Calculated properties

DSH gives Re incorporated on the Si sublattice (ReSi) in wurtzite-derived BeN2Si (1 in 8) a theoretical ε(lowest unoccupied) − ε(highest occupied) of 2.860 eV, a M_tot per cell of 1 μ_B and a highest spin magnetic moment among all atomic sites of 0.526 μ_B. optPBE-vdW gives NpAl3 in Pm-3m a theoretical ε(lowest unoccupied) − ε(highest occupied) of 0.000 eV. GGA-PBEsol predicts that Li incorporated on the Hg sublattice (LiHg) (site 2 of 3) in CdHg3Te4 in R3m (1 in 12) has a theoretical ε(lowest unoccupied) − ε(highest occupied) of 0.000 eV. HSE06 hybrid DFT gives As2Ga8P3Sb3 in P3m1 a theoretical ε(lowest unoccupied) − ε(highest occupied) of 0.050 eV. r2SCAN meta-GGA predicts that Cd incorporated on the Hg sublattice (CdHg) in Ag2HgSnTe4 in I-42m (1 in 4) has a theoretical ε(lowest unoccupied) − ε(highest occupied) of 0.000 eV. rev-vdW-DF2 gives Bi incorporated on the Sn sublattice (BiSn) in stannite Cu2HgSe4Sn in I-42m (1 in 5) a theoretical ε(lowest unoccupied) − ε(highest occupied) of 0.000 eV. r2SCAN+D3(BJ)+SOC predicts that Sn incorporated on the Ti sublattice (SnTi) in S2Ti in I41/amd (1 in 8) has a theoretical ε(lowest unoccupied) − ε(highest occupied) of 0.000 eV. GGA-PBEsol predicts that a neutral Sn vacancy defect (VSn) in Si9Sn in I-4 (40-atom cell) (remark: doubtful: the moment doesn't fit the electron count, so bands are partly filled on this k-mesh) has a theoretical ε(lowest unoccupied) − ε(highest occupied) of 0.000 eV. DFT-LDA predicts that a neutral Sn vacancy defect (VSn) (site 5 of 7) in Si9Sn7 in Cm (48-atom cell) has a theoretical ε(lowest unoccupied) − ε(highest occupied) of 0.000 eV. optB88-vdW gives Re incorporated on the Zn sublattice (ReZn) in Cu2GeTe4Zn in I-42m (1 in 4) a theoretical ε(lowest unoccupied) − ε(highest occupied) of 0.000 eV. GGA-PBEsol gives a neutral As vacancy defect (VAs) (site 1 of 5) in As5Ga8P3 in R3m (48-atom cell) a theoretical ε(lowest unoccupied) − ε(highest occupied) of 0.000 eV. r2SCAN meta-GGA gives P incorporated on the S sublattice (PS) (site 3 of 3) in Ba3S7Ti2 in I4/mmm (1 in 14) a theoretical ε(lowest unoccupied) − ε(highest occupied) of 0.000 eV. GGA-PBEsol gives an erbium-on-tin substitution in tetragonal Si2GeSn in P-4m2, #115 (1 out of 8) a theoretical ε(lowest unoccupied) − ε(highest occupied) of 0.000 eV. GGA-PBEsol gives Cd substituting for Cu in Cu2FeSnS4 in I-42m (1 in 8) (remark: not the ground state) a theoretical ε(lowest unoccupied) − ε(highest occupied) of 0.000 eV. HSE06+SOC gives V substituting for Si in Cu2SiS3 in Cmc21 (1 in 6) a theoretical ε(lowest unoccupied) − ε(highest occupied) of 1.239 eV, a M_tot per cell of 1 μ_B, a highest spin magnetic moment among all atomic sites of 1.259 μ_B and a magnitude of the largest atomic orbital magnetic moment of 0.022 μ_B. r2SCAN meta-GGA predicts that Cl incorporated on the S sublattice (ClS) (site 3 of 3) in Hg5S3Se3Zn in P3m1 (1 in 9) has a theoretical ε(lowest unoccupied) − ε(highest occupied) of 0.000 eV.